ScCuP$_{2}$ [P4/nmm] was studied in r2SCAN meta-GGA, where its reflectance trough wavelength equals 550 nm and its dip reflectivity R$_{dip}$ equals 45 %.
Within r2SCAN meta-GGA, Ce$_{2}$Rh$_{6}$P [Fm-3m] is found to have a reflectance trough wavelength of 670 nm and a dip reflectivity R$_{dip}$ of 48 %.
Within r2SCAN meta-GGA, LaScAgIn [F-43m] is found to have a reflectance trough wavelength of 600 nm and a dip reflectivity R$_{dip}$ of 40 %.
Within r2SCAN meta-GGA, HfZrAuC [R3m] is found to have a reflectance trough wavelength of 390 nm and a dip reflectivity R$_{dip}$ of 36 %.
Ti$_{3}$Pt$_{4}$ [R-3] was studied in r2SCAN meta-GGA, where its reflectance trough wavelength equals 410 nm and its dip reflectivity R$_{dip}$ equals 49 %.
BaMgPdGa$_{2}$ [Imm2] was studied in r2SCAN meta-GGA, where its reflectance trough wavelength equals 690 nm and its dip reflectivity R$_{dip}$ equals 58 %.
Within r2SCAN meta-GGA, AuZn$_{3}$ [P6$_{3}$/mmc] is found to have a reflectance trough wavelength of 720 nm and a dip reflectivity R$_{dip}$ of 41 %.
La$_{3}$Pd$_{2}$B$_{2}$N$_{3}$ [I4/mmm] was studied in r2SCAN meta-GGA, where its reflectance trough wavelength equals 560 nm and its dip reflectivity R$_{dip}$ equals 21 %.
SnAsSe$_{3}$ [P6$_{3}$mc] was studied in r²SCAN+rVV10, where its reflectance trough wavelength equals 470 nm and its dip reflectivity R$_{dip}$ equals 49 %.
Within r2SCAN meta-GGA, Ba$_{2}$AgAu$_{3}$Zn$_{4}$ [P-4m2] is found to have a reflectance trough wavelength of 530 nm and a dip reflectivity R$_{dip}$ of 60 %.
Within r2SCAN meta-GGA, Ni3Zn4 [R-3m] is found to have a reflectance trough wavelength of 470 nm and a dip reflectivity R$_{dip}$ of 42 %.
MgRuAs [Pnma] was studied in r2SCAN meta-GGA, where its reflectance trough wavelength equals 570 nm and its dip reflectivity R$_{dip}$ equals 44 %.
Sc$_{2}$PdIn [P4/mmm] was studied in r2SCAN meta-GGA, where its reflectance trough wavelength equals 420 nm and its dip reflectivity R$_{dip}$ equals 35 %.
MoMn$_{2}$PtN [P4/mmm] was studied in r2SCAN meta-GGA, where its reflectance trough wavelength equals 400 nm and its dip reflectivity R$_{dip}$ equals 41 %.
Within r2SCAN meta-GGA, IrO$_{2}$F [Cc] is found to have a reflectance trough wavelength of 460 nm and a dip reflectivity R$_{dip}$ of 25 %.
Hf$_{2}$Pd$_{3}$Zn$_{2}$ [C2/m] was studied in r2SCAN meta-GGA, where its reflectance trough wavelength equals 420 nm and its dip reflectivity R$_{dip}$ equals 33 %.
CsUSe$_{2}$ [R-3m] was studied in r²SCAN+rVV10, where its reflectance trough wavelength equals 670 nm and its dip reflectivity R$_{dip}$ equals 11 %.
Sc$_{4}$TiAu$_{5}$ [P4/mmm] was studied in r2SCAN meta-GGA, where its reflectance trough wavelength equals 490 nm and its dip reflectivity R$_{dip}$ equals 27 %.
ordered Hf$_{1.5}$Ti$_{0.5}$Cu [P4mm] was studied in r2SCAN meta-GGA, where its reflectance trough wavelength equals 470 nm and its dip reflectivity R$_{dip}$ equals 53 %.
La2Ru2Ge2B [C2/m] was studied in r2SCAN meta-GGA, where its reflectance trough wavelength equals 730 nm and its dip reflectivity R$_{dip}$ equals 42 %.
Ba2Sn6Bi [P-3m1] was studied in r2SCAN meta-GGA, where its reflectance trough wavelength equals 420 nm and its dip reflectivity R$_{dip}$ equals 57 %.
Mg3Ag4 [I4/mmm] was studied in r2SCAN meta-GGA, where its reflectance trough wavelength equals 610 nm and its dip reflectivity R$_{dip}$ equals 72 %.
Ag$_{3}$GaAl$_{2}$ [Pmmn] was studied in r2SCAN meta-GGA, where its reflectance trough wavelength equals 670 nm and its dip reflectivity R$_{dip}$ equals 70 %.
Within r2SCAN meta-GGA, MgNiPdAl [F-43m] is found to have a reflectance trough wavelength of 410 nm and a dip reflectivity R$_{dip}$ of 40 %.